PtWSe$_4$ in P2/m by rSCAN => theoretical band gap 0.00 eV
h-FeLuO$_3$ in P6$_3$cm, uniaxially strained by -2.4% along [0001] by CHGNet 0.3.0 (machine-learned potential) => ΔE vs. the undeformed cell 3.989 meV per atom, longitudinal stress in uniaxial tension (+) or compression (−) -3.990 GPa
ordered W$_{0.5}$Mo$_{0.5}$IrCo$_2$ in Amm2 by GGA-PBEsol => ΔH$_f$ -0.18 eV atom⁻¹
ordered In$_{0.4}$Ga$_{0.6}$N in C2, uniaxially strained by -1% along [010] by GGA-PBEsol => atomic volume 12.8 Å3/atom
CrPS$_4$ (chromium thiophosphate), two-dimensional structure, -0.5% in-plane biaxial strain by GGA-PBE => net magnetization 0.50 Bohr magnetons per atom
spinel CdCr2Se4 in Fd-3m by r²SCAN => largest atomic spin magnetic moment 3.174 μB
ordered Hf$_{0.5}$Zr$_{0.5}$SSe, two-dimensional structure, +1% in-plane biaxial strain by GGA-PBE (remark: without LO-TO splitting) => ω$_{max}$(Γ) 294 1/cm
ordered Ta$_{1.5}$Nb$_{0.5}$O$_5$ in Pm, uniaxially strained by +1% along [001] by PET-OMat-S (machine-learned potential) => ΔE vs. the undeformed cell 0.961 meV per atom, longitudinal stress in uniaxial tension (+) or compression (−) 2.182 GPa
YN (yttrium nitride) in P6$_3$/mmc by GGA-PBEsol => theoretical band gap 0.61 eV [measured: YN (Fm-3m): band gap = 1.5 eV]
HgNa$_2$ in I4/mcm by revPBE => theoretical band gap 0.00 eV
MgCdNF in P3m1 by LDA (remark: doubtful; without LO-TO splitting) => ω$_{max}$(Γ) 569 1/cm
Al$_3$LuC$_3$ in P6$_3$/mmc by HSE => theoretical band gap 0.71 eV